Simulation summary

When an O atom (bonded to 1 In, 1 Ga and 2 Zn; 3.14 Å from the defect) at an O vacancy holding two H (charge +2; as one H on metal and a hydroxyl; the missing O was bonded to 1 In, 1 Ga and 2 Zn; nearest metals Ga at 1.8 Å, Zn at 2.1 Å, In at 2.3 Å, Zn at 2.5 Å and Zn at 3.3 Å) in amorphous InGaZnO4 (cooled at 270 K/ps) is calculated with HSE06 on r²SCAN geometries (remark: such values missed their lab check; a learned potential made the glass), the quadrupole coupling C_Q of ¹⁷O is 2.20 MHz.